| formula | space group | system | method | remark | result |
|---|---|---|---|---|---|
| Ta3NbMo2 | I4/mmm | +1% biaxial strain in the (001) plane | DFT-PBEsol | - | density of states N(E) averaged over approximately EF ± 0.4 eV 0.984 states/eV per atom; E_strain 3.056 meV atom⁻¹; average in-plane normal stress (+ tensile, − compressive) 3.018 GPa |
| Pt5Al6 | Immm | - | DFT-PBEsol | doubtful: the average over energy may be far from the value at the Fermi level itself, and can even change the other way | density of states N(E) averaged over approximately EF ± 0.4 eV 0.312 states/eV per atom |
| MgNi2Te3 | P6_322 | biaxial ε∥ = +1.6%, (0001) plane | MGGAC | - | density of states N(E) averaged over approximately EF ± 0.4 eV 0.579 states/eV per atom |
| 1T-vanadium ditelluride | P-3m1 | antiferromagnetic order between adjacent (0001) planes | rev-vdW-DF2 | - | density of states N(E) averaged over approximately EF ± 0.4 eV 0.862 states/eV per atom; largest on-site spin moment 0.797 μB; energy difference E − EFM (reference initialized as FM) 1.88 meV per V atom |